r2SCAN run on V6GeGa (Pm-3), at 6 GPa finished: density of states within about 0.2 eV of the Fermi level = 1.192 states/eV per atom, spin polarisation near the Fermi level = -25.89 %, largest spin moment on one atom = 0.319 μB
HSE06 run on C1 S2 Sc4 Se1 (Cmmm, no. 65) finished: calculated band gap = 0.00 eV
r2SCAN run on AuNbN2 (R-3m) finished: hole mass (harmonic mean over directions) = 0.117 m_e
r2SCAN run on ordered HgSe0.125Te0.875 (Pmm2, no. 25), ε_biax = -1.2% in the (001) plane finished: lattice constant a = 4.568 Å, lattice constant b = 9.142 Å, lattice constant c = 13.24 Å, density = 7.737 g/cm³, mean distance to the nearest neighbour = 2.800 Å, shortest distance from Te to its first shell of neighbours = 2.817 Å
PET-OMat-S (machine-learned potential) run on Al5 As2 Ga2 Sb5 (R3m, no. 160) finished: lowest optical phonon at the zone centre (negative if imaginary) = 29.03 cm⁻¹
PBEsol run on antifluorite Mg2Ge, +1% [001] uniaxial strain finished: median energy of the optical transitions = 2.705 eV, energy relative to the unstrained cell = 0.662 meV/atom, uniaxial stress, positive in tension = 1.041 GPa
PET-MAD-S 1.6 (machine-learned potential) run on Cl4 K2 Rb1 Tl1 (P2/m, no. 10) finished: lowest optical phonon at the zone centre (negative if imaginary) = 35.11 cm⁻¹
vdW-DF3-opt1 run on Cl4 O1 Te1 (I4/m, no. 87) finished: volume = 23.1 Å³ per atom
HSEsol run on Ba1 H6 Mg1 Sr1 (P3m1, no. 156) finished: volume = 12.7 Å³ per atom
mBEEF run on Hg2 Pb1 Te3 (P-3m1, no. 164) finished: volume = 29.4 Å³ per atom
PBEsol run on ordered In0.6Al0.3Ga0.1P (Pm, no. 6), ε_biax = -4.5% in the (100) plane finished: volume = 21.9 Å³ per atom
PBEsol run on MnRh3Ga2 (P-3m1), spins up-up-down-down (remark: doubtful) finished: energy relative to the parallel start = 29.14 meV per Mn atom